Simulation summary

We ran phonons alone in PBEsol, at 300 K, with spin-orbit coupling on Pt4HgZn3 [P4/mmm] and found that its phonon contribution to the electrical resistivity at 300 K, including spin-orbit effects is 4.60 micro-ohm cm and its electron mean free path at 300 K including spin-orbit coupling is 28.1 nm.